Simulation summary

We ran HISS on Y$_2$Ni$_4$AlGe$_3$ [P$\bar{4}$m2] (-1.5% uniaxial strain along [100]) and found that its average DOS within approximately ±0.2 eV of the Fermi level is 0.415 states/eV per atom.

When Cu$_2$HgPbS$_2$Se$_2$ [Fmm2] is calculated with v2-sregTM, the average DOS within approximately ±0.2 eV of the Fermi level is 0.273 states/eV per atom.

We ran DFT-r2SCAN on Ti$_3$FeAl$_4$ [P4/mmm] and found that its average DOS within approximately ±0.2 eV of the Fermi level is 0.797 states/eV per atom.

When Zr$_4$C$_3$O [R$\bar{3}$m] is calculated with BEEF-vdW, the average DOS within approximately ±0.2 eV of the Fermi level is 0.345 states/eV per atom.

We ran DFT-HSE06 on Cu$_4$Si [I4/m] (-0.5% uniaxial strain along [110]) and found that its average DOS within approximately ±0.2 eV of the Fermi level is 0.179 states/eV per atom.

We ran DFT-PBEsol on V$_4$Cu [Fmmm] (at 12 GPa) and found that its average DOS within approximately ±0.2 eV of the Fermi level is 1.011 states/eV per atom, its shear modulus (VRH average) is 66.28 GPa, its modulus of elasticity (Hill average) is 182.0 GPa, its isotropic Poisson ratio (VRH) is 0.373, its v$_L$ (polycrystal) is 6.620 km s⁻¹ and its polycrystalline shear wave velocity is 2.979 km s⁻¹.

When CoNi$_2$Ge$_4$ [R$\bar{3}$m] is calculated with GAM, the average DOS within approximately ±0.2 eV of the Fermi level is 0.437 states/eV per atom.

We ran BEEF-vdW on Ba$_4$PtLi [C2/m] and found that its average DOS within approximately ±0.2 eV of the Fermi level is 0.870 states/eV per atom.